Computed values

TaNb2O6 [P42/mnm], (101) surface, 8.6 Å film
functional: optB88-vdW
work function: 4.40 eV

intermetallic YAu2Al2 [I4/mmm], (100)-oriented surface, 4.1 Å thin film
functional: PBEsol
work function: 4.52 eV

LaRhNiSnAs [P4/nmm], (101)-oriented surface, 11.9 Å thin film
functional: r2SCAN+rVV10
work function: 3.29 eV

Y3Sc2, (001) film, about 8 Å thick ({11-21} on the underlying hexagonal axes), with La for the outermost Sc
functional: PBEsol
work function: 2.87 eV

potassium barium antimonide KBaSb [P63/mmc], (10-10)-oriented surface, 10.3 Å thin film
functional: PBEsol
work function: 3.35 eV

intermetallic SrAu3 [R-3m], (10-10)-oriented surface, 12.1 Å thin film
functional: HSE06
work function: 3.66 eV

intermetallic Pd3Au8 [C2/m], (001)-oriented surface, 9.9 Å thin film
functional: r2SCAN
work function: 5.15 eV

tantalum rhodium phosphide TaRhP [Pnma], (001)-oriented surface, 14.3 Å thin film
functional: PBEsol
work function: 4.42 eV

intermetallic Ag2In [Pnma], (100)-oriented surface, 11.9 Å thin film
functional: optPBE-vdW
work function: 4.43 eV

Sc4ZrCu5 [P4/mmm], (110) surface, 9.0 Å film
functional: HSE06
work function: 3.66 eV

intermetallic HfTiCoIn [P4mm], (110)-oriented surface, 6.3 Å thin film
functional: PBEsol
work function: 4.14 eV

Ti4InC2P [P-6m2], (11-20)-oriented surface, 6.2 Å thin film
functional: HSE06
work function: 3.68 eV

copper hafnium phosphide Cu2HfP2 [P-3m1], (10-11)-oriented surface, 8.6 Å thin film
functional: LDA
work function: 5.46 eV

Nb2PdSi2 [P4/mbm], (100) surface, 19.1 Å film
functional: r2SCAN+SOC
work function: 3.79 eV

intermetallic ZrIrPtZn [I-4m2], (100)-oriented surface, 10.2 Å thin film
functional: r2SCAN
work function: 4.26 eV

La4Y4Sc [I4/mmm], (001) surface, 10.1 Å film
functional: r2SCAN+SOC
work function: 2.73 eV

calcium rhodium indium germanide Ca3RhIn3Ge2, (10-10) film, thickness ≈ 13 Å, indices referred to the ordered cell, Sr substituted for the outermost Ca
functional: optPBE-vdW
work function: 2.99 eV

Co2NiAl4 [R3m], (11-20) surface, 4.1 Å film
functional: r2SCAN
work function: 4.34 eV

Sc3Ag2Ga4 [C2/m], (010) surface, 8.8 Å film
functional: PBEsol
work function: 4.21 eV

intermetallic TiMo3 [P21/m], (010)-oriented surface, 4.4 Å thin film
functional: r2SCAN
work function: 4.51 eV

Ta2Mo3S5Se5 [Cm], sheet, 2 layers
functional: rev-vdW-DF2
remark: doubtful
work function: 5.61 eV

copper gold oxide CuAuO2 [P63/mmc], (10-10)-oriented surface, 5.2 Å thin film
functional: HSE06
remark: doubtful
work function: 6.28 eV

intermetallic Fe7Ir [I4/mmm], (100)-oriented surface, 10.1 Å thin film
functional: PBEsol
work function: 4.99 eV

intermetallic IrPt, (001) film, film thickness ~8 Å
functional: PBEsol
work function: 5.76 eV